First-principles data

[r2SCAN] a-GaZnO (Ga:Zn = 5:1), Ga atom (with a share of the trapped electrons; neighbours O at 1.85, 1.89 and 2.01 Å; nearest metal Ga at 2.41 Å; 2.44 Å from the defect) at interstitial H (charge -1; as a hydroxyl; nearest metals Ga at 2.4 Å, Ga at 2.5 Å, Ga at 2.6 Å, Ga at 3.1 Å and Ga at 3.2 Å) (remark: such values missed their lab check; a learned potential made the glass; metals trap two of the electrons; includes a lasting rearrangement of the glass): gallium-71 quadrupolar coupling C_Q = -32.2 MHz, quadrupolar asymmetry parameter ηQ = 0.79
[LAK on r2SCAN geometries] In-Ga-Zn oxide (amorphous, 1:3:2 metal atomic ratio), Zn atom (bonded to 4 O; 3.19 Å from the defect) at an O vacancy holding one H (charge +1; as H on metal; the missing O was bonded to 2 In and 1 Ga; nearest metals In at 1.9 Å, In at 2.1 Å, Ga at 2.8 Å, Zn at 3.3 Å and Ga at 3.4 Å) (remark: such values missed their lab check; a learned potential made the glass): ⁶⁷Zn quadrupolar coupling constant C_Q = 30.2 MHz
[RPBE on r2SCAN geometries] Pt substituting for Ni in amorphous Ni50Ta50, average over sites (remark: not checked against measurements; a learned potential made the glass; only 2 sites gave a value): substitution energy relative to bulk Pt and bulk Ni = -0.57 eV
[r2SCAN+rVV10] Ge(100)-2×1 covered by SH and H (one each per dimer), same-side SH arrangement along the dimer row, reaction S-H* + ZnEt2 → S-ZnEt* + C2H6 (first ligand exchange), 1.28 nm² slab cell (remark: this method missed its lab check on barriers): Ea from the adsorbed state = 0.50 eV, apparent barrier referenced to separated reactants = -0.16 eV, backward barrier from the adsorbed products = 1.89 eV, effective energy barrier including the desorption step (largest climb from any state to any later state) = 0.50 eV
[r2SCAN] AlCu3 [#59], unsupported nanowire of diameter 0.63 nm with its axis along [100], made, a shorter than b, 11 atoms per repeat, as Al3Cu8: N(EF) = 0.538 states/(eV atom)
[harmonic transition-state theory on rev-vdW-DF2] reaction HN(CH3)2* → N(CH3)2* + H* on Al-terminated γ-TiAl(110) precovered with 8.8 C per nm², simulation cell of 1.37 nm² in the surface plane (remark: this method missed its lab check on clean surfaces' barriers; the layer has a lower arrangement that the search missed; the surface itself rearranges; counts from the reactant's rearranged layer; may include a further rebuilding of the surface; the layer is metastable; any barrier to entering the layer is left out): base-10 logarithm of the reaction probability per incident gas molecule at 300 °C, if not blocked by the layer = 0.0
[finite-field PBEsol] α-cristobalite SiO2(101) slab bearing 4.9 single silanols (≡Si-OH) per square nanometer of surface, those unreacted O-H bonds that were held in place (5 per cell) around the step O-HfCl3* + MeOH → O-HfCl2(OMe)* + HCl (earlier: HfCl4 binds at O-H and loses Cl as HCl), lateral cell size 1.6 nm² (remark: not checked against measurements; each bond is taken as a local mode): total IR absorption intensity of these bonds' stretches in the step's initial state (E-field along the surface normal) = 162 km/mol
[LDA on r2SCAN+rVV10 geometries] a shorted capacitor of polar (Pca21) ZrO2 (111) between Ru(0001) electrodes, 6 cation planes thick, hcp Ru strained to fit the film, abrupt single-domain model, polarization counted from cubic fluorite, with 1/2 N added for each outermost cation at its top interface, polarized toward the top interface (remark: not checked against measurements): Ez in the film (+z along the out-of-plane polarization) = 2.2 MV/cm